DFT results

According to HSE06 (partly with r2SCAN force constants) + T-matrix and Boltzmann transport, tin incorporated on the boron sublattice (SnB) in cubic boron arsenide (q = +1, no scattering by free electrons or holes) (remark: the same calculation in r2SCAN missed its lab check on dopants that give free carriers; from a small supercell, whose images affect the defect strongly) has a concentration of defects at which the phonon thermal conductivity at 300 K falls by 10% of 4.4e+17 per cm³ and a concentration of defects at which the phonon thermal conductivity at 300 K falls by 50% of 4.8e+18 per cm³.